We ran DFT-PBE on 2H-silicon carbide (hexagonal wurtzite as starting point) and found that its energy difference ΔE with respect to the Pmma phase is -769.3 meV atom⁻¹.
We ran DFT-PBE on Bi (space group Pmma) (started as P2/m) (remark: doubtful: it includes the strain energy of another functional's geometry) and found that its energy difference ΔE with respect to the Pmma phase is -0.030 meV atom⁻¹.